First-principles data

[the study of doping limits (r2SCAN, against HSE06's band edges)] TiO2(H): E_pin(p-type) − E_VBM = 1.82 eV, n-type Fermi-level pinning position below the conduction band edge = 0.52 eV
[r²SCAN] InGaTe2 (indium gallium telluride) (P63mc, #186): mass density = 5.27 g cm⁻³, cohesive energy (E_coh) = 2.88 eV atom⁻¹
[r2SCANh] Cr11Si24Te (F222, #22): mass density = 5.28 g cm⁻³, E_hull (compound itself excluded from the hull) = 296 meV/atom
[r²SCAN] Cr47SnC48 (chromium tin carbide) (P-62m, #189): volume = 8.3 Å³ per atom
[r2SCAN+rVV10] InAl4Sb5 (indium aluminum antimonide) (Imm2, #44): enthalpy of formation = -0.23 eV atom⁻¹
[r²SCAN] SrAu2P4 (strontium gold phosphide) (Fddd, #70), (012) surface: surface energy per unit area = 0.63 J m-2
[r2SCAN+rVV10] Cs2NaAlP2 (cesium sodium aluminum phosphide) (Ibam, #72), (100) surface (remark: a learned potential puts a cut that couldn't be used 0.11 J/m² lower): ionisation potential from a semi-local functional = 2.33 eV, semilocal EA = 0.57 eV
[r2SCAN+rVV10] TlBi2Te4 (thallium bismuth telluride) (R-3m, #166), (0001) surface: work function φ = 5.41 eV